Calculated properties

formula & space group & system & method & density of states within about 0.2 eV of the Fermi energy [states/eV per atom] \\
\hline
Y6PdBi2 & P-62m & (10-10) face, t_film = 7.2 Å & r²SCAN+D3(BJ)-ATM & 1.041 \\